Calculated properties

formula & symmetry & case & method & remark & defect formation enthalpy ΔH_f [eV] \\
\hline
Ti2CuAl3 & P3m1 & neutral Al-on-Ti antisite (next to 3 Al, 3 Cu and 6 Ti), 24-site supercell, all Δμ = 0 relative to the elemental phases & r²SCAN+rVV10 & doubtful: it includes the strain energy of another functional's geometry & -0.4 \\
LaAuAs & P3m1 & neutral La vacancy defect, 27-site supercell, all Δμ = 0 relative to the elemental phases & r²SCAN+SOC & doubtful: it includes the strain energy of another functional's geometry & 3.3 \\
MgCd5S2Te4 & Cm & neutral S vacancy defect (next to 2 Cd and 2 Mg), 24-site supercell, all Δμ = 0 relative to the elemental phases & rev-vdW-DF2 & doubtful: it includes the strain energy of another functional's geometry & 3.1 \\
Ca2AgZn2P3 & P63/mmc & neutral Ag vacancy defect, 48-site supercell, all Δμ = 0 relative to the elemental phases & HSE06 hybrid DFT & doubtful: it includes the strain energy of another functional's geometry & 0.2 \\
Nb2Mo3S7Se3 & Cm & neutral S-on-Mo antisite (next to 4 S and 2 Se), 45-site supercell, all Δμ = 0 relative to the elemental phases & TM & doubtful: it includes the strain energy of another functional's geometry & 4.9 \\
ScZn3GaO6 & R3m & neutral O vacancy (site 1 of 6), 33-atom cell, from the pure elements & r²SCAN+rVV10 & - & 4.6 \\
YPd2Sb & P63/mmc & neutral B interstitial, 32-site supercell, all Δμ = 0 relative to the elemental phases & r2SCAN meta-GGA & doubtful & 1.6 \\
La2Cu4Ga3Sn & P-4m2 & neutral Sn-on-Ga antisite (4-fold site), 30-site supercell, all Δμ = 0 relative to the elemental phases & PET-OMat-S (machine-learned potential) & - & 0.0 \\
Sr2AgCuAs2 & P-6m2 & neutral Ag-on-Cu antisite, 24-site supercell, all Δμ = 0 relative to the elemental phases & MACE-MPA-0+D3(BJ) (machine-learned potential) & - & -0.2 \\
InAl3As3Sb & P1 & neutral Sb-on-Al antisite (next to 2 As and 2 Sb), 32-site supercell, all Δμ = 0 relative to the elemental phases & MACE-MPA-0 (machine-learned potential) & - & 1.4 \\
Ca2Rh3Zn & R-3m & neutral Ca-on-Zn antisite, 24-site supercell, all Δμ = 0 relative to the elemental phases & PET-OMAD-S (machine-learned potential) & - & 1.6 \\
Ni2GaGeO6 & R3 & neutral Ni vacancy defect (site 1 of 2), 40-site supercell, all Δμ = 0 relative to the elemental phases & r2SCAN meta-GGA & - & 3.3 \\
Ga3AsSb2 & Pmm2 & neutral Li interstitial, 24-site supercell, all Δμ = 0 relative to the elemental phases & PBEsol+D3(BJ) & doubtful: it includes the strain energy of another functional's geometry & -0.5 \\
Al3NP2 & P3m1 & neutral P-on-Al antisite (site 2 of 6), 36-atom cell, from the pure elements & PBEsol+D3 & doubtful: it includes the strain energy of another functional's geometry & 1.9 \\
Pb8SSe6Te & Cmmm & neutral Se vacancy defect (site 2 of 2), 32-site supercell, all Δμ = 0 relative to the elemental phases & r2SCAN meta-GGA & - & 2.6 \\
ZrS2 & C2/m & neutral S vacancy defect (site 2 of 3), 36-atom simulation cell, S-rich chemical potentials & SevenNet-0 (machine-learned potential) & - & 1.8 \\
Hf3CrAl2C2 & P3m1 & neutral O interstitial, 32-site supercell, all Δμ = 0 relative to the elemental phases & r²SCAN+rVV10 & - & -4.5 \\
V2Ru & I4/mmm & neutral B interstitial, 27-atom cell, Ru-rich & MACE-MPA-0 (machine-learned potential) & - & 1.5 \\
BaFe2Al9 & P6/mmm & neutral B interstitial, 24-atom cell, from the pure elements & r2SCAN meta-GGA & - & 1.0 \\
Mg2YPd5 & I4/mmm & neutral N interstitial, 32-site supercell, all Δμ = 0 relative to the elemental phases & r2SCAN meta-GGA & - & 0.9 \\
IrPt & P4/nmm & neutral Ir vacancy defect, 32-atom simulation cell, Pt-rich chemical potentials & PET-OMat-S (machine-learned potential) & - & 1.1 \\
VPdNi4 & F-43m & neutral N interstitial, 24-site supercell, all Δμ = 0 relative to the elemental phases & PET-OMat-S (machine-learned potential) & - & 0.7 \\
KNaAu2Se2 & Amm2 & neutral Na interstitial, 24-atom cell, from the pure elements & BLYP & doubtful: it includes the strain energy of another functional's geometry & 0.7 \\
Cs2CdS2 & Ibam & neutral interstitial S, 50-site supercell, all Δμ = 0 relative to the elemental phases & DFT-LDA & doubtful: it includes the strain energy of another functional's geometry & -0.2 \\
ScTaFe4 & F-43m & neutral Fe-on-Sc antisite, 24-atom cell, from the pure elements & DFT (PBEsol) & - & 0.9 \\
SnSi6 & C2/m & neutral Si vacancy defect (site 3 of 6), 42-atom simulation cell, Sn-rich chemical potentials & DFT (PBEsol) & - & 1.9 \\
TiNi2Al & P63/mmc & neutral Ti vacancy defect, 32-site supercell, all Δμ = 0 relative to the elemental phases & mBEEF & doubtful: it includes the strain energy of another functional's geometry & 4.2 \\
ScPtNiSn & F-43m & neutral Sn-on-Pt antisite, 32-site supercell, all Δμ = 0 relative to the elemental phases & BEEF-vdW & doubtful: it includes the strain energy of another functional's geometry & 3.3 \\
Hf3Ta4NbC8 & Cm & neutral Hf vacancy defect (site 3 of 3), 48-site supercell, all Δμ = 0 relative to the elemental phases & HSE06 hybrid DFT & doubtful: it includes the strain energy of another functional's geometry & 6.6 \\
Zr3AlS & Cmcm & neutral interstitial S, 30-site supercell, all Δμ = 0 relative to the elemental phases & PET-OMat-S (machine-learned potential) & doubtful: it relaxed to a cell whose proportions differ from the given one's by over 8% & -0.7 \\
Sn2S3Te & - & neutral Te vacancy defect in a sheet, 36-site supercell, all Δμ = 0 relative to the elemental phases & HSE06 hybrid DFT & doubtful: it includes the strain energy of another functional's geometry & 1.6 \\
Ca8Sb5P & I-4 & neutral Sb vacancy defect (site 2 of 2), 28-site supercell, all Δμ = 0 relative to the elemental phases & GAM & doubtful: it includes the strain energy of another functional's geometry & 0.8 \\